Calculated properties

[DFT (r2SCAN)] TlAgS (Pnma): calculated band gap = 0.65 eV
[hybrid DFT (HSE06)] Mg15OsSi16O48 (Cm): calculated band gap = 3.83 eV
[B3LYP] LaAgO2 (R-3m): calculated band gap = 4.55 eV
[DFT (r2SCAN)] Sr3GaGe3 (Imm2): calculated band gap = 0.00 eV
[DFT (r2SCAN)] Ca16RhSi7O32 (P1): calculated band gap = 1.14 eV
[hybrid DFT (HSE06)] Zn15Hf16TiO48 (P1): calculated band gap = 1.34 eV
[r2SCAN+rVV10] Ca2AsI (R-3m): calculated band gap = 1.78 eV
[hybrid DFT (HSE06)] Cu2BeGeS4 (I-42m): calculated band gap = 1.53 eV
[hybrid DFT (HSE06)] layered α-lithium aluminate: calculated band gap = 8.47 eV
[hybrid DFT (HSE06)] Cu3Ta7O19 (P63/m): calculated band gap = 2.45 eV
[hybrid DFT (HSE06)] magnesium chromate (I41/a): calculated band gap = 2.73 eV
[G0W0 with spin-orbit coupling] HgBeS2 (I-42d): calculated band gap = 2.78 eV